the first transition state in the aqueous cleavage of the Si-N bond of Si(OSiH3)2(OH)-NHSiH3 (a cluster model of silicon oxynitride) by water, 3 further explicit waters, in pure water, associative path; at this point: Si-O forms by B3LYP-D4/C-PCM => Si-N distance (bond to the leaving group) 1.727 Å, magnitude of the imaginary frequency 92 cm-1, Si-O distance (forming bond) 2.272 Å, angle between the forming bond and the bond to the leaving group 82 degrees
4H-SiC, complex formed by a fluorine interstitial and nitrogen at the carbon position, 4H polytype, charge 0, on the C site with 4 Si at 1.89 Å, atom: F with 3 Si at 1.80 to 1.98 Å, 1 N at 2.21 Å and 4 C at 2.26 to 2.29 Å, part of the defect by r2SCAN ΔSCF (remark: such values missed their lab check, which had only other elements) => core-level F 1s binding-energy shift (relative to F on C's site at charge +1) -1.72 eV, initial-state part of the F 1s shift (relative to F on C's site at charge +1) -1.93 eV, final-state (screening) part of the F 1s shift (relative to F on C's site at charge +1) 0.21 eV
atomic F on the stepped Mo(321) surface, fluorine overlayer of 5.4 atoms/nm² (3 per cell), most loosely bound atom at its most stable binding site, others left adsorbed by rev-vdW-DF2 => vibrational frequency of F in the fixed host (lowest of three modes) 118 cm⁻¹, vibrational frequency of F in the fixed host (middle of three modes) 325 cm⁻¹, vibrational frequency of F in the fixed host (highest of three modes) 453 cm⁻¹
Si site occupied by Nb in a stack of amorphous SiO2 between two Mo(110) contacts with an extra 1.8 O per nm², site 2.6 Å from the electrode's outer plane (interface 1), 4 O neighbours, 8.9×10¹³ /cm² by PBEsol (remark: one site in one model; includes a wider rearrangement of the stack; only its sign was checked against measurements) => shift of the electron barrier (positive if the effective work function rises) 0.14 eV
amorphous In-Ga oxide (In:Ga = 1:5), O vacancy holding one H (charge 0; as H on metal; the missing O was bonded to 3 Ga; nearest metals Ga at 1.6 Å, Ga at 1.9 Å, Ga at 2.3 Å, Ga at 3.4 Å and Ga at 3.6 Å) by HSE06 (remark: not checked against measurements; a learned potential made the glass) => energy relative to the mean of the two neighbouring charge states (positive if this form is never stable) 0.99 eV
bare α-Al2O3(0001), surface Al atom (bonded to 3 O, and to Cl of the adsorbate; 0.3 Å above the adsorbate-free surface's top heavy atom; one of 3 alike) beside reacted SnCl4 (split into Cl3Sn (on Al and O) and Cl (on Al)), coverage 0.73 per nm² by r2SCAN on r2SCAN+rVV10 geometries (remark: other products may be lower) => Bader charge of Al (ground state) 2.46 e, Bader charge of Al (with the core hole, counting its charge) 2.87 e
F/Si(100) at a coverage of 3.4 nm⁻² (substrate initially bare with p(2×2) buckled dimers), recoil ejection of SiF from the surface, surface-normal impulse toward the vacuum on all of SiF, linked to the slab by 3 Si–Si bonds, its Si located 1.52 Å below the uppermost atom, 1.18 nm² cell at 0 K by r²SCAN (remark: this method missed its lab check on differences between elements' cohesive energies) => frozen-atom removal energy (to take neutral SiF far away with every atom frozen) 6.23 eV
low-density a-InGaZnO4 (ρ = 5.24 g/cm³), Zn atom (bonded to 4 O; to 5 O without the defect; 2.60 Å from the defect) at interstitial H (charge -1; as a hydroxyl; nearest metals In at 2.6 Å, Zn at 2.6 Å, Ga at 3.0 Å, Ga at 3.0 Å and Ga at 3.1 Å) by HSE06 on r2SCAN geometries (remark: such values missed their lab check; a learned potential made the glass; metals trap two of the electrons, and in HSE06 such forms are almost never as stable as charge +1) => quadrupole coupling C_Q of ⁶⁷Zn 11.2 MHz
AlN(10-10), with one NH2 on each top Al and one H on each top N, band of the N-H stretch of hydrogen-bonded NH2 bonded to Al (one mode per cell) at the reacting site after the step N-H* + HfCl4 → N-HfCl3* + HCl, 0.9 nm² cell by PBEsol (remark: not checked against measurements; the product may have lower forms) => infrared intensity (per cell, field normal to the surface) 0.6 km/mol
bilayer α-In2Se3 with oppositely polarized layers (tetrahedral sides outward) in AbBcA BaCcB registry, P = 8 GPa along the layer normal, ABC notation starting at the bottom, uppercase for anion sites by HSE06 on r2SCAN+rVV10 geometries (remark: not checked against measurements; a layer's own planes slip at some shifts, so it may keep its form only by symmetry; the stacking is a saddle in r2SCAN+rVV10 once the layers' own planes may shear) => valence band maximum relative to the vacuum above (at 0.42 of the way from Γ to K) -4.887 eV, share of the valence band maximum on layer 1 from the bottom 50 %, share of the valence band maximum on layer 2 from the bottom 50 %, conduction band minimum relative to the vacuum above (at Γ) -4.063 eV, share of the conduction band minimum on layer 1 from the bottom 48 %, share of the conduction band minimum on layer 2 from the bottom 52 %
cubic InP [F-43m], hydrogen at the phosphorus position by HSE06 => highest stable charge 2 e, lowest stable charge 0.00 e
HfN [Fm-3m], Au on Hf's site by optB86b-vdW on r2SCAN geometries (remark: not checked against measurements) => solution energy (against bulk Au and bulk Hf) 6.00 eV
gas-phase dissociative electron attachment e⁻ + ZrCp → Zr⁻ + Cp by B2GP-PLYP-D3(BJ)//ωB97X-D3(BJ) (remark: not checked against measurements; a ground state's spin is unsure; an atom's spin-orbit lowering may be too small) => thermochemical threshold energy at 0 K 3.90 eV
bare RuAl(110) surface, surface Ru atom (bonded to 6 Al and 4 Ru, and to Cl of the adsorbate; 0.1 Å above the adsorbate-free surface's top heavy atom; one of 4 alike) beside intact adsorbed Si2Cl6, θ = 1.00 nm⁻² by r2SCAN ΔSCF on r2SCAN+rVV10 geometries (remark: its lab check passed, but had no case like this; at best metastable, as a reacted form is lower) => core-level Ru 3d5/2 binding-energy shift (relative to the substrate's own line) 0.02 eV, initial-state part of the Ru 3d5/2 shift (relative to the substrate's own line) 0.12 eV, final-state (screening) part of the Ru 3d5/2 shift (relative to the substrate's own line) -0.10 eV
Ni_2 on monolayer h-BN, unreacted on the surface by PBEsol (remark: the same calculation in r2SCAN+rVV10 missed its lab check) => energy of the heaped or upright form less the flat-lying form 0.03 eV
reaction cyclo[C(CH2CH3)(SiH2)CHCHCHCH]* → (EtCp)* + SiH2* on Ni/Si-terminated NiSi(010) (axes b < a < c) by rev-vdW-DF2 (remark: not checked against measurements) => reaction energy (each species adsorbed separately) -0.44 eV
Zr2Al [I4/mcm] by PBEsol + Boltzmann transport (remark: the same calculation in r2SCAN missed its lab check; the mean free path is too short for Boltzmann transport to be reliable) => phonon-limited resistivity at 673 K (along a) 140 μΩ cm, phonon-limited resistivity at 673 K (along c) 88.3 μΩ cm, phonon-limited resistivity at 673 K (averaged over directions) 117 μΩ cm
gaseous MoFCl2⁺, triplet, cation of: dichlorofluoromolybdenum by ωB97X-D3(BJ) => zero-point energy 0.128 eV
hydroxylated α-cristobalite SiO2(101) (single silanols, 4.9 OH/nm²), surface O atom (bonded to Si, and to Mo of the adsorbate; 0.3 Å below the adsorbate-free surface's top heavy atom) beside the adsorbed product of the step O-MoCl4* + AlMe3 → O-MoMeCl3* + AlMe2Cl (earlier: MoCl5 binds at O-H and loses Cl as HCl), θ = 0.61 nm⁻² by r2SCAN on r2SCAN+rVV10 geometries (remark: the product may have lower forms) => Bader charge of O (ground state) -1.25 e, Bader charge of O (with the core hole, counting its charge) -0.78 e
transfer of one H atom from adsorbed cyclo[CH2CHCHCHCHCH] to the Ir(211) surface to leave adsorbed C6H6 by harmonic transition-state theory on RPBE//rev-vdW-DF2 => log10 of the forward rate constant in s⁻¹ (200 °C) 7.7, log10 of the forward rate constant in s⁻¹ (300 °C) 8.8, log10 of the forward rate constant in s⁻¹ (400 °C) 9.6, log10 of the backward rate constant in s⁻¹ (300 °C, per site at unit coverages) 4.4
the reactant complex of the gas-phase addition Ta((CH3)3CN)(N(CH3)2)3 + BH3 → TaH(BH2NC(CH3)3)(N(CH3)2)3, singlet by PW6B95-D3(BJ)//ωB97X-D3(BJ) (remark: not checked against measurements) => enthalpy at 298 K relative to the separated reactants -195.0 kJ/mol
the gas-phase dissociative electron attachment e⁻ + GaOF → GaO + F⁻ by CCSD(T)//ωB97X-D3(BJ) (remark: not checked against measurements) => thermochemical threshold energy at 0 K 1.41 eV
interstitially incorporated Ta in amorphous Ti37Al27C36, initial guess: largest voids, structure relaxed, mean across sites by PBEsol on r2SCAN geometries (remark: the same calculation in r2SCAN missed its lab check; a learned potential made the glass; single hops understate the barrier to diffusion) => barrier of the easiest single hop 1.65 eV, solution energy at the easiest hop's saddle (against bulk Ta) 1.51 eV
amorphous 2:1:1 indium-gallium-zinc oxide, O atom (bonded to 2 In and 2 Ga; 3.49 Å from the defect) at an O vacancy (charge 0; the missing O was bonded to 2 In and 1 Ga; nearest metals In at 1.6 Å, In at 1.8 Å, In at 2.7 Å, Ga at 2.8 Å and Ga at 3.4 Å) by LAK on r2SCAN geometries (remark: such values missed their lab check; a learned potential made the glass) => quadrupole coupling C_Q of ¹⁷O -2.58 MHz
the reaction SiClF2* → SiClF* + F* on Si-terminated TaSi2(10-12) by rev-vdW-DF2 => Si-F distance in the transition state (breaking bond) 2.13 Å, magnitude of the transition state's imaginary frequency (rigid slab) 57 cm-1, net Bader charge on the adsorbate in the transition state -0.82 e, zero-point correction to the forward barrier -0.03 eV
TiAlN2 [I41/amd], Ni migration by the vacancy mechanism, an ordered alloy, on N's site, paired with a vacancy of N by RPBE on r2SCAN geometries (remark: the same calculation in r2SCAN missed its lab check; diffusion in real samples may be far faster) => activation energy of diffusion with equilibrium vacancies (against N2) 5.44 eV
HfZrO4 [P-1], Au on Zr's site, an ordered alloy by DD-RSH-CAM => distance from the Au atom to its nearest neighbour, O (charge +1) 1.93 Å, displacement of the Au atom from the lattice site (charge +1) 0.29 Å, distance from the Au atom to its nearest neighbour, O (charge -1) 1.93 Å, displacement of the Au atom from the lattice site (charge -1) 0.80 Å, distance from the Au atom to its nearest neighbour, O (charge -2) 2.05 Å, displacement of the Au atom from the lattice site (charge -2) 0.68 Å
InSb-I, chromium at the indium position, using elemental reference phases for the atomic chemical potentials by HSE06 (remark: an unsure finite-size correction; a hybrid suits this metal reservoir poorly; not checked against measurements) => formation energy with Fermi level in mid gap 1.37 eV, most stable charge with Fermi level in mid gap 0.00 e, formation energy with Fermi level at valence band top (charge 0) 1.37 eV, formation energy with Fermi level at valence band top (charge -1) 1.60 eV
polycrystalline fcc Al interconnect with a 1 nm non-conducting liner, trench twice as deep as wide, 295 K, diffuse walls, no grain boundaries by r2SCAN + a Boltzmann-Landauer line model (remark: not checked against measurements; some of the line model's inputs missed their lab checks) => resistance per length (12 nm wide trench) 254 Ω/μm
β-MoSi2 [P6222], nickel interstitial, using elemental reference phases for the atomic chemical potentials by r2SCAN with HSE06 band edges (remark: an unsure finite-size correction; a lower state may be missing; not checked against measurements) => formation energy with Fermi level in mid gap 1.88 eV, most stable charge with Fermi level in mid gap 0.00 e
non-crystalline Ga-Zn oxide of metal composition Ga:Zn = 5:1, Ga atom (neighbours O at 1.82, 1.82, 1.86 and 1.93 Å; nearest metal Ga at 2.82 Å; 3.41 Å from the defect) at an O vacancy (charge +1; the missing O was bonded to 2 Ga and 2 Zn; nearest metals Ga at 2.0 Å, Ga at 2.1 Å, Zn at 2.5 Å, Zn at 2.7 Å and Ga at 3.1 Å) by r²SCAN (remark: a learned potential made the glass; this form is never the stable one in HSE06) => net s spin on the atom (in its PAW sphere) 0.005 electrons, net p spin on the atom (in its PAW sphere) 0.003 electrons, net d spin on the atom (in its PAW sphere) 0.000 electrons
gas-phase dissociative electron attachment e⁻ + Hf(MeCp)Me(OMe) → HfMe(OMe) + MeCp⁻ by ωB97M-V//ωB97X-D3(BJ) (remark: not checked against measurements) => thermochemical threshold energy at 0 K 2.76 eV